hexagonal MoSSe (space group P-6m2, no. 187), -0.5% uniaxial deformation along [11-20] by GFN1-xTB (tight binding) → elastic strain energy 0.192 meV/atom, uniaxial stress (tension positive) -0.642 GPa
cubic GaIn3P4 (space group P-43m, no. 215), -2.4% uniaxial deformation along [110] by DFT (PBEsol) → elastic strain energy 4.409 meV/atom, uniaxial stress (tension positive) -2.436 GPa
orthorhombic GaInPSb (space group Pmm2, no. 25), ε_biax = +1.6% in the (010) plane, all other strains zero by PET-MAD-S 1.6 (machine-learned potential) → elastic strain energy 5.473 meV/atom, mean in-plane stress σ∥ (positive = tensile) 1.948 GPa
tetragonal HfO8Zr3 (space group P-4m2, no. 115), under biaxial strain of +0.8% in the (001) plane by rev-vdW-DF2 → elastic strain energy 2.199 meV/atom, mean in-plane stress σ∥ (positive = tensile) 4.404 GPa
anti-CdI2-type dititanium monoxide, under biaxial strain of +0.5% in the (0001) plane by PET-MAD-S 1.6 (machine-learned potential) → elastic strain energy 0.615 meV/atom, mean in-plane stress σ∥ (positive = tensile) 1.603 GPa
trigonal AlN2Sc (space group P3m1, no. 156), -1.2% uniaxial deformation along [11-20] by PET-OMAD-S (machine-learned potential) → elastic strain energy 1.008 meV/atom, uniaxial stress (tension positive) -2.215 GPa
Ba3Zr2O7 (space group I4/mmm), +4.5% shear strain between [110] and [001] by PET-OMAD-S (machine-learned potential) → elastic strain energy 5.454 meV/atom, τ 2.429 GPa
C15 Bi2Rb, under biaxial strain of +2% in the (001) plane by DFT (PBE) → elastic strain energy 1.684 meV/atom, mean in-plane stress σ∥ (positive = tensile) 0.522 GPa
orthorhombic LuN3Sc2 (space group Immm, no. 71), +2.4% uniaxial deformation along [001] by MACE-MPA-0 (machine-learned potential) → elastic strain energy 8.074 meV/atom, uniaxial stress (tension positive) 8.777 GPa
W3MoS8 (space group P-6m2), -1.5% biaxial strain in the (0001) plane by DFT-LDA → elastic strain energy 7.859 meV/atom, mean in-plane stress σ∥ (positive = tensile) -5.090 GPa
vanadia, 2D sheet, +1.5% uniaxial strain along the shortest lattice vector by DFT (PBE) → elastic strain energy 1.183 meV/atom, 2D uniaxial stress σ (positive in tension) 0.906 N/m
cesium hexaiodostannate(IV) double perovskite, +2% uniaxial deformation along [111] by DFT (PBE) → elastic strain energy 0.599 meV/atom, uniaxial stress (tension positive) 0.202 GPa
monoclinic Ge3Si5Ti8 (space group P2/m, no. 10), +1% uniaxial deformation along [001] by PET-OMAD-S (machine-learned potential) (remark: doubtful) → elastic strain energy 0.842 meV/atom, uniaxial stress (tension positive) 1.838 GPa
orthorhombic Ba2I2O (space group Ibam, no. 72), under biaxial strain of -0.75% in the (001) plane by PET-MAD-S 1.6 (machine-learned potential) → elastic strain energy 0.645 meV/atom, mean in-plane stress σ∥ (positive = tensile) -0.372 GPa
orthorhombic Au2In3Pd2Sn (space group Amm2, no. 38), +2.4% [001] uniaxial strain, lateral dimensions fixed by MACE-MPA-0 (machine-learned potential) → elastic strain energy 3.969 meV/atom, uniaxial stress (tension positive) 2.462 GPa
cubic Ag3AuMg4 (space group Im-3m, no. 229), under biaxial strain of -1.5% in the (001) plane by DFT (PBEsol) (remark: doubtful: the k-mesh, or the interpolation on it, may be too coarse) → elastic strain energy 2.359 meV/atom, mean in-plane stress σ∥ (positive = tensile) -0.942 GPa
rhombohedral lithium selenogallate (space group R3m, no. 160), sheared by +2.4% between the [1-100] and [0001] axes by PET-OMAD-S (machine-learned potential) → elastic strain energy 0.429 meV/atom, τ 0.251 GPa
trigonal CGe5Si2 (space group P3m1, no. 156), -3% uniaxial deformation along [11-20] by DFT (PBEsol) → elastic strain energy 8.027 meV/atom, uniaxial stress (tension positive) -4.176 GPa
rhombohedral In2N5Sc3 (space group R-3m, no. 166), under biaxial strain of -0.8% in the (0001) plane by DFT (PBEsol) → elastic strain energy 2.294 meV/atom, mean in-plane stress σ∥ (positive = tensile) -3.722 GPa
monoclinic AlAs4Ga4P (space group Cm, no. 8), under biaxial strain of +2.25% in the (001) plane by GFN1-xTB (tight binding) → elastic strain energy 7.082 meV/atom, mean in-plane stress σ∥ (positive = tensile) 2.140 GPa
TiO2-II (space group Pbcn), -1% uniaxial strain along [010] by Buckingham (force field) → elastic strain energy 0.732 meV/atom, uniaxial stress (tension positive) -2.349 GPa
CoNi3Si4 (space group R3), -1% biaxial strain in the (0001) plane by MACE-MPA-0 (machine-learned potential) → elastic strain energy 2.221 meV/atom, mean in-plane stress σ∥ (positive = tensile) -3.278 GPa
CoCu3 (space group Cmmm), +3% uniaxial strain along [100], other dimensions held by SevenNet-0 (machine-learned potential) → elastic strain energy 6.129 meV/atom, uniaxial stress (tension positive) 5.269 GPa
NiFe (space group R-3m), +0.5% biaxial strain in the (0001) plane by PET-OMat-S (machine-learned potential) → elastic strain energy 0.591 meV/atom, mean in-plane stress σ∥ (positive = tensile) 1.668 GPa
Si3GeSn2 (space group Imm2), +2% biaxial strain in the (001) plane, other dimensions held by r2SCAN meta-GGA → elastic strain energy 9.316 meV/atom, mean in-plane stress σ∥ (positive = tensile) 2.948 GPa
orthorhombic Al4GeS10Si (space group Pmn21, no. 31), under biaxial strain of +0.8% in the (001) plane by PET-OMat-S (machine-learned potential) → elastic strain energy 0.900 meV/atom, mean in-plane stress σ∥ (positive = tensile) 0.820 GPa
tetragonal Ru2TaTi (space group P4/mmm, no. 123), ε_biax = +2% in the (110) plane, all other strains zero by PET-MAD-S 1.6 (machine-learned potential) → elastic strain energy 13.40 meV/atom, mean in-plane stress σ∥ (positive = tensile) 6.761 GPa
orthorhombic GeSi2 (space group Imm2, no. 44), under biaxial strain of +1.6% in the (001) plane by DFT-LDA → elastic strain energy 5.281 meV/atom, mean in-plane stress σ∥ (positive = tensile) 2.558 GPa
W3MoO12 (space group P4/mmm), -2.4% biaxial strain in the (110) plane by r2SCAN meta-GGA → elastic strain energy 24.59 meV/atom, mean in-plane stress σ∥ (positive = tensile) -12.06 GPa
tetragonal hafnium zirconate (space group P-4m2, no. 115), +1% uniaxial deformation along [110] by DFT (PBEsol) → elastic strain energy 1.401 meV/atom, uniaxial stress (tension positive) 4.413 GPa
monoclinic CdGa2GeO8Zn2 (space group Cm, no. 8), -1.5% uniaxial deformation along [010] by DFT (PBE) → elastic strain energy 1.304 meV/atom, uniaxial stress (tension positive) -2.226 GPa
Al4N3F3 (space group C2), +1% biaxial strain in the (001) plane by PET-OMAD-S+D3(BJ) (machine-learned potential) → elastic strain energy 2.064 meV/atom, mean in-plane stress σ∥ (positive = tensile) 3.398 GPa